When LaNiRhSn₂ [P4/nmm] is calculated with PET-OMat-S (machine-learned potential), the bulk modulus B_0 is 98 GPa.
We ran DFT (PBEsol) on Mg₂Sc₂O₅ [P6₃/mmc] (-1.5% uniaxial strain along [1-100]) and found that its atomic volume is 12 Å³/atom.